Simulation summary

CaCu2F8 [I422] / r2SCAN / hole mass (in the ab plane): 5.1 m_e / hole mass (along c): 36 m_e
SrPtZn2Al [Imm2] / r2SCAN / electrons per atom (filled shells, Pt 5d): 9.3 / band centre from the Fermi level (filled shells, Pt 5d): -3.47 eV / electrons per atom (filled shells, Zn 3d): 10 / band centre from the Fermi level (filled shells, Zn 3d): -7.44 eV / electrons per atom (filled shells, Al 3p): 2.8 / band centre from the Fermi level (filled shells, Al 3p): -2.94 eV
Ca6InGa [I4/mmm] / r2SCAN / field gradient Vzz (In): -2.86 ×10²¹ V/m² / field gradient's asymmetry (In): 0.00 / quadrupole coupling size (In): 53.5 MHz / highest NQR line (In): 8.91 MHz / field gradient Vzz (Ga): -2.22 ×10²¹ V/m² / field gradient's asymmetry (Ga): 0.00
FrAuBr2Cl [I4/mmm] / r2SCAN + SOC / valence spin splitting: 0.00 meV / valence spin splitting coefficient α: 0.00 eV Å / conduction spin splitting: 0.00 meV / conduction spin splitting coefficient α: 0.00 eV Å
Na2HfWO6 [R-3] / r2SCAN shifted to the HSE06 gap / refractive index at 589 nm (across c): 2.19 / refractive index at 589 nm (along c): 2.20
Sr3PdAg2 [Pnma] / r2SCAN / states at the Fermi level per eV per atom of its element (Sr 4d): 0.52 / states at the Fermi level per eV per atom of its element (Pd 4d): 0.11 / states at the Fermi level per eV per atom of its element (Ag 4d): 0.024
VCo5 [Cmmm] / r2SCAN / field gradient Vzz (V): -0.50 ×10²¹ V/m² / field gradient's asymmetry (V): 0.31 / quadrupole coupling size (V): 0.629 MHz / highest NQR line (V): 0.133 MHz
Mg6AuBi2 [P-62m] / r2SCAN / mean Bader basin volume (Mg): 7.9 Å³ / mean Bader basin volume (Au): 54.6 Å³ / mean Bader basin volume (Bi): 54.1 Å³
Ca3Y2UAs6 [C2/m] / r2SCAN+rVV10 / electrons per atom (filled shells, As 4p): 4.1 / band centre from the valence band top (filled shells, As 4p): -1.38 eV
BaIr2Zn [R3m] / r2SCAN / unscreened plasma energy of free electrons: 4.20 eV / least unscreened plasma energy over polarisations: 1.72 eV / lowest plasmon: 10.85 eV / sunlight absorbed by an opaque piece: 51 % / daylight through a 10 nm film: 35 % / width of hyperbolic range: 0.29 eV
In3Ga12Al [P4/mmm] / r2SCAN / nearest neighbours (Ga–Al): 2.81 Å / nearest neighbours (Ga–Ga): 2.81 Å / nearest neighbours (In–Ga): 2.81 Å
C9H13CuN4S4 [P-1] / HSE06 / calculated band gap: 1.43 eV